crystal, case, theory, remark, vacuum level at the polarization's positive face minus that at its negative face [eV]
"free-standing Hf0.5Zr0.5O2 slab (parent phase: polar orthorhombic Pca21, orientation: (101), cation layers: 8)", "polar c axis, alternating Hf and Zr planes, 1×2 supercell, 3 OH⁻ adsorbed on the positive surface and 3 H⁺ on the negative surface per 74 Å² cell", PBEsol on r2SCAN+rVV10 geometries, not checked against measurements; sensitive to the arrangement of H, 1.00